gas-phase dissociation GeCl3(OEt) → GeCl3 + OEt
functional: ωB97M-V//ωB97X-D3(BJ)
remark: not checked against measurements; a structure keeps a stray imaginary mode
bond dissociation energy D_0: 3.58 eV

gas-phase dissociation Mo(NtBu)Br → MoBr + NtBu
functional: PBE0-D3(BJ)//ωB97X-D3(BJ)
remark: not checked against measurements
bond dissociation energy D_0: 4.44 eV

the gas-phase dissociation GaF(OH)2 → GaF(OH) + OH
functional: B2GP-PLYP-D3(BJ)//ωB97X-D3(BJ)
remark: not checked against measurements
bond dissociation energy D_0: 4.31 eV

gas-phase dissociation InCl3(OMe2) → InCl3 + Me2O
functional: B2GP-PLYP-D3(BJ)//ωB97X-D3(BJ)
remark: not checked against measurements
bond dissociation energy D_0: 1.09 eV

CdCl2 → CdCl + Cl (gas phase)
functional: r2SCAN-D4//ωB97X-D3(BJ)
remark: not checked against measurements
bond dissociation energy D_0: 3.86 eV

gas-phase dissociation GaEt2Cl → GaEtCl + C2H5
functional: PBE0-D3(BJ)//ωB97X-D3(BJ)
remark: not checked against measurements
bond dissociation energy D_0: 2.81 eV

gas-phase dissociation ZrEtCl2 → ZrEtCl + Cl
functional: ωB97M-V//ωB97X-D3(BJ)
remark: not checked against measurements; a ground state's spin is unsure
bond dissociation energy D_0: 5.40 eV

IrHF3 → IrF3 + H (gas phase)
functional: ωB97M-V//ωB97X-D3(BJ)
remark: not checked against measurements
bond dissociation energy D_0: 2.46 eV

gas-phase dissociation PhNMe2 → C8H10N (SMILES [CH2]N(C)c1ccccc1) + H, parent molecule: N,N-dimethylaniline
functional: ωB97M-V//ωB97X-D3(BJ)
remark: not checked against measurements
bond dissociation energy D_0: 3.81 eV

IrFCl → IrF + Cl (gas phase)
functional: r2SCAN-D4//ωB97X-D3(BJ)
remark: not checked against measurements; includes a large, rough spin-orbit shift
bond dissociation energy D_0: 4.27 eV

the gas-phase dissociation Fe(CO)3(N2) → Fe(CO)3 + N2
functional: ωB97M-V//ωB97X-D3(BJ)
remark: not checked against measurements
bond dissociation energy D_0: 0.59 eV

SO2F → SO2 + F (gas phase)
functional: r2SCAN-D4//ωB97X-D3(BJ)
remark: not checked against measurements
bond dissociation energy D_0: 2.16 eV

gas-phase dissociation SiHEt2 → SiEt2 + H
functional: ωB97M-V//ωB97X-D3(BJ)
remark: not checked against measurements
bond dissociation energy D_0: 2.67 eV

gas-phase dissociation ZrCl4(py) → ZrCl4 + pyridine, py: pyridine
functional: r2SCAN-D4//ωB97X-D3(BJ)
remark: not checked against measurements
bond dissociation energy D_0: 0.94 eV

SiHFBr2 → SiFBr2 + H (gas phase)
functional: r2SCAN-D4//ωB97X-D3(BJ)
remark: not checked against measurements
bond dissociation energy D_0: 3.67 eV

the gas-phase dissociation RhBr(CO) → RhBr + CO
functional: r2SCAN-D4//ωB97X-D3(BJ)
remark: not checked against measurements
bond dissociation energy D_0: 2.28 eV